orthorhombic NdFeSi₂ in No. 63
functional: r²SCAN
N(E_F): 0.38 per eV per atom

tetragonal C₂H₃InO₅ in No. 122
functional: r2SCAN+rVV10 shifted to the HSE06 gap
lowest photon energy with direct absorption coefficient α_dir ≥ 1 μm⁻¹: 6.47 eV
calculated E_onset − E_g: 0.17 eV
lowest photon energy with direct absorption coefficient α_dir ≥ 10 μm⁻¹: 6.77 eV
direct contribution to the absorption coefficient at 589 nm: 0.00 per μm
maximum theoretical PV efficiency for a 0.5-micrometer-thick absorber (direct absorption only): 0.0 %

MgSc2S4 in Fd-3m
functional: r2SCAN shifted to the HSE06 gap
static refractive index n(0): 2.38
ion-clamped dielectric constant: 5.66
index of refraction at 589 nm: 2.54
lowest photon energy with direct absorption coefficient α_dir ≥ 1 μm⁻¹: 2.95 eV
calculated E_onset − E_g: 0.32 eV
lowest photon energy with direct absorption coefficient α_dir ≥ 10 μm⁻¹: 3.62 eV

cubic FrCdCl₃ in No. 221
functional: r2SCAN+rVV10
energy spacing of the two uppermost valence bands: 0.00 eV

RbBeScSe3 in Cmcm
functional: r2SCAN+rVV10
density-of-states mass of conduction electrons: 1.2 m_0
300 K effective density of conduction-band states N_C: 3.4e+19 cm^-3
gap to the next-higher conduction band: 0.15 eV
effective mass (holes): 0.53 m_0
hole DOS effective mass: 1.0 m_0
N_V (300 K): 2.6e+19 cm^-3

orthorhombic potassium pentafluorobismuthate(III) (K₂BiF₅) in No. 62
functional: r²SCAN
mean K Bader volume: 19.3 Å³
mean Bi Bader volume: 17.8 Å³
mean F Bader volume: 16.5 Å³

monoclinic KLiPO₃F·H₂O in No. 14
functional: r²SCAN
hole effective mass along b: 28 m_0
valence-band hole effective mass at an angle of 22° to the reciprocal axis a*: 28 m_0

La2CoO5 in Pnma
functional: r2SCAN+U
magnetic moment: 0.00 Bohr magnetons per atom

hexagonal Mg₆AgIn in No. 187
functional: r²SCAN
mean atomic volume: 20.9 Å^3/atom

monoclinic Ba₂Ir₂Zn₃Ga in No. 8
functional: r²SCAN
total DOS at the Fermi energy calculated with SOC: 0.62 per eV per atom

cubic TiNbWIr in No. 216
functional: r²SCAN
plasma frequency ω_p: 3.45 eV
v_F,rms: 5.20 ×10⁵ m/s
interconnect figure of merit ρλ: 23.6 ×10⁻¹⁶ Ω m²

triclinic Sr₃PaV₂O₉ in No. 1
functional: r2SCAN+U shifted to the HSE06 gap
static refractive index n(0): 2.33
ion-clamped dielectric constant: 5.41
index of refraction at 589 nm: 2.09
birefringence in the long-wavelength limit: 0.135
Δn at 589 nm: 0.672
lowest photon energy with direct absorption coefficient α_dir ≥ 1 μm⁻¹: 1.90 eV

monoclinic Ba₅PuS₆ in No. 12
functional: r2SCAN+rVV10
magnetic moment: 0.00 Bohr magnetons per atom

Li5NbO5 in C2/m
functional: r2SCAN + spin-orbit coupling
r2SCAN band gap with spin-orbit coupling: 3.59 eV

orthorhombic CoNi₅Ir₆ in No. 71
functional: r²SCAN
Co-site μ_spin magnitude (incl. SOC): 2.09 μ_B
total spin moment (SOC included): 2.00 μB per formula unit

monoclinic CaAcAl₃O₇ in No. 4
functional: r²SCAN
density-of-states mass of conduction electrons: 0.44 m_0
300 K effective density of conduction-band states N_C: 7.3e+18 cm^-3
gap to the next-higher conduction band: 1.12 eV
effective mass (holes): 8.3 m_0
hole DOS effective mass: 6.7 m_0
N_V (300 K): 4.4e+20 cm^-3